DFT results

At the r2SCAN level, Co4YLu (space group Immm, no. 71) shows a formation energy per atom of -0.12 eV atom⁻¹. At the r2SCAN level, La3YSi8 (space group P-4m2) shows a formation energy per atom of -0.66 eV atom⁻¹. At the r2SCAN level, Zr3Hf2C3 (space group P63/mmc, no. 194) shows a formation energy per atom of -0.81 eV atom⁻¹. At the r²SCAN+U level, Ti5Zn3Mg2O15 (space group R-3, no. 148) shows a formation energy per atom of -2.90 eV atom⁻¹. According to r2SCAN, Zn6Mn5Ge3N14 (space group P3) has a formation energy per atom of -0.27 eV atom⁻¹. According to HSE06, BeZnTe2 (space group I-42d, no. 122) has a formation energy per atom of -0.55 eV atom⁻¹. At the vdW-DF3-opt2 level, Cs2NaS (space group P63/mmc) shows a formation energy per atom of -0.80 eV atom⁻¹. According to r2SCAN, ZnV2C (space group P63/mmc, no. 194) has a formation energy per atom of -0.43 eV atom⁻¹.